When iron(III) antimonate (I4_1md) is calculated with DFT-HSE06, the calculated bandgap is 2.79 eV.
We ran DFT-r2SCAN on Ba3SrTa2O9 (P321) and found that its calculated minimum direct band gap is 4.21 eV.